## bare RuAl(110), surface Ru atom (bonded to 6 Al and 4 Ru, and to Cl of the adsorbate; 0.2 Å above the adsorbate-free surface's top heavy atom; one of 3 alike) beside intact adsorbed SnCl4, coverage 1.00 per nm²
PBEsol ΔSCF on r²SCAN+rVV10 geometries results
remark: its lab check passed, but had no case like this; partly dissociated, with a bond stretched by over 18%; its calibration, in a metal, may not carry over; at best metastable, as a reacted form is lower
Ru 3d5/2 core-level binding energy relative to EF (calibrated against one experimental peak): 278.86 eV

## Te(SiMe3)2 adsorbed on hydroxylated α-Al2O3(0001), with 15.3 bridging OH per nm², undissociated, 0.73 molecules/nm²
r²SCAN+rVV10 results
net Bader charge of the adsorbate: 0.04 e
shift in the local vacuum level above the surface upon adsorption: -0.14 eV

## IGZO [P2/m, monoclinic], gallium-site technetium, ordered-cation model, N↑ − N↓ equivalent to 2 μB at q = +2 and 3 μB at q = +1
DD-r²SCAN results
configuration-coordinate difference ΔQ between the q = +2 and q = +1 equilibrium geometries: 2.92 amu^½ Å
maximum ionic displacement between the +2 and +1 charge states: 0.19 Å

## Pca2₁ HfO2 with 6.25% Ca on cation sites, compensated by vacancies on 3.12% of O sites, (111) film, -2% epitaxial strain, one Hf30Ca2O62 SQS supercell
r²SCAN+rVV10 results
average effective coordination number of Ca: 5.9
mean bond distance of Ca to its bonded neighbours: 2.286 Å
average effective coordination number of Hf: 6.6
mean bond distance of Hf to its bonded neighbours: 2.111 Å
average effective coordination number of O: 3.4
mean bond distance of O to its bonded neighbours: 2.115 Å

## amorphous indium gallium zinc oxide with an atomic ratio of In:Ga:Zn = 3:1:2, O atom (bonded to 2 In, 1 Ga and 1 Zn; 3.76 Å from the defect) at an O vacancy holding one H (charge +1; as H on metal; the missing O was bonded to 3 In and 1 Ga; nearest metals In at 2.0 Å, In at 2.2 Å, In at 2.3 Å, Ga at 2.8 Å and Zn at 3.2 Å)
r2SCAN results
remark: such values missed their lab check; a learned potential made the glass
C_Q(¹⁷O): -0.95 MHz
ηQ: 0.86

## gaseous AlH(OH)⁺, singlet, cation of: hydrido(hydroxo)aluminium
ωB97X-D3(BJ) results
Al–H interatomic distance (central atom to ligand): 1.540 Å
Al–O distance: 1.595 Å
bond angle ∠(H–Al–O): 180 deg

## gas-phase dissociation AlMeI → AlI + CH3
B2GP-PLYP-D3(BJ)//ωB97X-D3(BJ) results
remark: not checked against measurements
bond dissociation energy at 0 K: 1.48 eV

## Heusler CuAuZn2, r2SCAN lattice parameters and atomic positions
LAK + Boltzmann transport with a constant relaxation time results
remark: the same calculation in r2SCAN missed its lab check on Hall coefficients for a constant mean free path; the lattice has imaginary phonons at 295 K in one or more functionals
ordinary RH at 295 K (low-field limit, negative if electron-like): 0.426 ×10⁻¹⁰ m³/C

## MoBr4 on the Si-terminated (110) surface of Mo3Si
r²SCAN+rVV10//rev-vdW-DF2 results
remark: the same calculation in rev-vdW-DF2 missed its lab check on binding energies
harmonic Gibbs free energy of adsorption at 10 Pa and 200 °C: -1.84 eV
harmonic Gibbs free energy of adsorption at 10 Pa and 300 °C: -1.54 eV
harmonic Gibbs free energy of adsorption at 10 Pa and 400 °C: -1.25 eV

## zinc-blende gallium arsenide [F-43m, cubic], hydrogen–boron defect pair (H_i–B_Ga), charge +1, atom: Ga with 1 H at 1.92 Å and 3 As at 2.39 to 2.40 Å, 1.9 Å from the defect
PBEsol ΔSCF on r²SCAN geometries results
remark: such values missed their lab check, which had only other elements; one k-point can split like atoms by about 0.3 eV
ΔBE(Ga 2p) vs. defect-free bulk: 0.66 eV

## isolated Si⁰–Ar⁰ atom pair, lowest state identified, atoms colliding head-on, vs. initial relative kinetic energy
scalar-relativistic Hartree-Fock results
remark: not checked against measurements
minimum internuclear distance at a collision energy of 1 eV: 2.241 Å
minimum internuclear distance at a collision energy of 3 eV: 1.876 Å
minimum internuclear distance at a collision energy of 10 eV: 1.532 Å
minimum internuclear distance at a collision energy of 30 eV: 1.252 Å
minimum internuclear distance at a collision energy of 100 eV: 0.948 Å
minimum internuclear distance at a collision energy of 300 eV: 0.654 Å

## hexagonal lanthanum oxide, lanthanum-site carbon, charge +3, spin 1, about C1 symmetry, nucleus: La with 7 O at 2.35 to 2.77 Å, 2.77 Å from the atom with the most spin
r²SCAN on HSE06 geometries results
remark: a lower, rearranged state exists; not fully relaxed
local spin population from Voronoi analysis: -0.009 electrons